Calculated properties

BaLaScZrO6 in C2/m (start: r²SCAN) was studied in GW (G0W0 from r²SCAN), where its computed E_gap equals 5.72 eV.

TmCuZnS3 in R3m was studied in HSE06 (remark: 4f levels left out), where its computed E_gap equals 2.22 eV.